DFT results

[r2SCAN+D3(BJ)] Sr₂PdPtH₈ [#12]: calculated band gap Eg = 1.97 eV
[DFT (PBEsol)] Be3SnS2Te2 [P3m1], at 6 GPa: DOS near EF (about ±0.2 eV) = 0.204 states/eV per atom
[BLYP] TaMnIrAl [#216] (remark: without LO-TO splitting): highest optical phonon frequency at Γ = 291 cm^-1
[r2SCAN meta-GGA] SnAlSe [#129] (remark: doubtful: it relaxed to a cell whose proportions differ from the given one's by over 8%): DOS near EF (about ±0.2 eV) = 0.339 states/eV per atom, second-order elastic constant C11 = 50.39 GPa, second-order elastic constant C12 = 42.88 GPa, second-order elastic constant C13 = 21.08 GPa, second-order elastic constant C33 = 45.80 GPa, second-order elastic constant C44 = -12.85 GPa